GGA-PBEsol gives ruthenium atoms randomly occupying tantalum lattice sites in tantalum (Im3̄m) (concentration of 3.0 per 100 host sites) a root-mean-square displacement of the atoms from their lattice sites of 0.03 Å and a largest principal strain against the perfect crystal at equal volume (in any cell, uncertain by up to 2 points) of 0.3 %.
GGA-PBEsol gives randomly placed Mg atoms on Al sites in RhAl (Pm-3m) (11.8 per 100 lattice sites, or 24% of the Al sites) a root-mean-square displacement of the atoms from their lattice sites of 0.05 Å and a largest principal strain against the perfect crystal at equal volume (in any cell, uncertain by up to 2 points) of 0.1 %.
GGA-PBEsol gives randomly placed Ga atoms on Si sites in NiSi (Pnma) (12.0 per 100 lattice sites, or 24% of the Si sites) (remark: a cell changed shape, which a film might not allow) a root-mean-square displacement of the atoms from their lattice sites of 0.10 Å and a largest principal strain against the perfect crystal at equal volume (in any cell, uncertain by up to 2 points) of 4.8 %.
GGA-PBEsol predicts that randomly placed Co atoms on Cu sites in CuAl2 (I4/mcm) (11.9 per 100 lattice sites, or 36% of the Cu sites) has a root-mean-square displacement of the atoms from their lattice sites of 0.09 Å and a largest principal strain against the perfect crystal at equal volume (in any cell, uncertain by up to 2 points) of 0.4 %.
GGA-PBEsol predicts that site-exchange disorder in Ru₂Al₃ (I4/mmm) (LRO parameter η = 0.75 (η = 1 perfectly ordered, η = 0 random), spins initialized parallel) (remark: relaxed without spin) has a root-mean-square displacement of the atoms from their lattice sites of 0.18 Å and a largest principal strain against the perfect crystal at equal volume (in any cell, uncertain by up to 2 points) of 2.4 %.
GGA-PBEsol gives magnesium atoms randomly occupying iridium lattice sites in iridium (Fm3̄m) (concentration of 2.9 per 100 host sites) a root-mean-square displacement of the atoms from their lattice sites of 0.02 Å and a largest principal strain against the perfect crystal at equal volume (in any cell, uncertain by up to 2 points) of 0.1 %.
GGA-PBEsol gives randomly placed Zn atoms on Ru sites in Ru (P63/mmc) (6.2 per 100 lattice sites) a root-mean-square displacement of the atoms from their lattice sites of 0.03 Å and a largest principal strain against the perfect crystal at equal volume (in any cell, uncertain by up to 2 points) of 0.3 %.
GGA-PBEsol gives molybdenum atoms randomly occupying tungsten lattice sites in tungsten (Im3̄m) (concentration of 25.0 per 100 host sites) a root-mean-square displacement of the atoms from their lattice sites of 0.00 Å and a largest principal strain against the perfect crystal at equal volume (in any cell, uncertain by up to 2 points) of 0.1 %.
GGA-PBEsol predicts that antisite disorder in ZrSi2 (Cmcm) (long-range order parameter 0.49, where 1 is ordered and 0 random) (remark: the lattice partly rebuilt itself on relaxing; a cell changed shape, which a film might not allow; not fully relaxed) has a root-mean-square displacement of the atoms from their lattice sites of 0.79 Å and a largest principal strain against the perfect crystal at equal volume (in any cell, uncertain by up to 2 points) of 5.8 %.
GGA-PBEsol predicts that iridium atoms randomly occupying copper lattice sites in copper (Fm3̄m) (concentration of 2.9 per 100 host sites) has a root-mean-square displacement of the atoms from their lattice sites of 0.02 Å and a largest principal strain against the perfect crystal at equal volume (in any cell, uncertain by up to 2 points) of 1.0 %.
GGA-PBEsol gives randomly located nitrogen interstitial defects (N_i) in cobalt monosilicide (P2₁3) (defect-to-lattice-site ratio 6.2:100, initial spin moments aligned parallel) a root-mean-square displacement of the atoms from their lattice sites of 0.18 Å, a largest principal strain against the perfect crystal at equal volume (in any cell, uncertain by up to 2 points) of 1.1 %, a mean number of Si neighbors of an interstitial of 2.1 and a mean number of Co neighbors of an interstitial of 2.5.